* Ga vacancy near the interface of SiO2 on the polar faces of GaN, 0.6 Å deep in GaN from interface 1, the Ga-polar (0001) face of GaN in contact with SiO2, coordinated by 3 N and 1 O: TASK (remark: one site in one model; includes a wider rearrangement of the stack; not converged with the cell's size; the same calculation in HSE06 missed its lab check) thermodynamic charge-state transition energy (+3/+1) from the valence band top of GaN 0.36 eV
* Ga vacancy near the pseudomorphic Al0.25Ga0.75N/GaN(0001) interface, 4.2 Å into the Al0.25Ga0.75N from interface 1, the Ga face, (0001), of GaN against Al0.25Ga0.75N: r²SCAN (remark: one site in one model; one charge is only metastable; the defect moves or rebonds away from this site; the same calculation in HSE06 missed its lab check) thermodynamic charge-state transition energy (+4/+3) from the valence band top of GaN -0.43 eV
* C_Ga defect near the Al2O3-on-GaN(0001) interface, at a depth of 1.3 Å in GaN, measured from interface 1 between its Ga face (0001) and Al2O3: TASK (remark: one site in one model; includes a wider rearrangement of the stack; the same calculation in HSE06 missed its lab check) thermodynamic charge-state transition energy (0/-3) from the valence band top of GaN 2.88 eV
* N dangling bond (backed by two Si) with Se in place of the N near the interface of Si3N4 on the polar faces of GaN, GaN(0001)/a-Si3N4, Ga face, interface 1, distance 5.4 Å into a-Si3N4: HISS (remark: one site in one model; a metastable level in HSE06; the same calculation in HSE06 missed its lab check) thermodynamic charge-state transition energy (+1/0) from the valence band top of GaN 1.40 eV
* an O vacancy near the interface of HfO2 on GaN(0001), 1.9 Å into the amorphous HfO2 from interface 2, the N face, (000-1), of GaN against HfO2, at a site bonded to 2 Hf: r²SCAN (remark: one site in one model; a metastable level in HSE06; a nearby site is lower; a lower state of another sort isn't counted; includes a wider rearrangement of the stack; not converged with the cell's size; a lower structure may be missing; the same calculation in HSE06 missed its lab check) thermodynamic charge-state transition energy (+2/+1) from the valence band top of GaN 2.28 eV
* interstitial H atom near the interface of Al0.5Ga0.5N strained in-plane to GaN(0001), Ga-polar (0001) GaN/Al0.5Ga0.5N interface 1, 6.3 Å into the Al0.5Ga0.5N, charge +1 bonded to 1 Ga and 1 N, charge -1 bonded to 1 Al and 2 Ga: r²SCAN (remark: one site in one model; one charge is only metastable; the H stays a proton, with its electrons on the stack's own atoms; its depth differs with its charge; the same calculation in HSE06 missed its lab check) thermodynamic charge-state transition energy (+1/0) from the valence band top of GaN 3.10 eV
* an N vacancy near the interface of Al2SiO5 on GaN(0001), 1.5 Å into the GaN from interface 1, the Ga face, (0001), of GaN against Al2SiO5: r²SCAN (remark: one site in one model; one charge is only metastable; the defect moves or rebonds away from this site; the same calculation in HSE06 missed its lab check) thermodynamic charge-state transition energy (+1/0) from the valence band top of GaN 2.75 eV, thermodynamic charge-state transition energy (+1/-1) from the valence band top of GaN 2.47 eV